DFT results

| compound | symmetry | functional | mean Cs–neighbor distance (5 nearest neighbors) [Å] | mean K–neighbor distance (5 nearest neighbors) [Å] |
|---|---|---|---|---|
| Cs3KPb2O6 | Pm | PBEsol | 3.072 | 2.819 |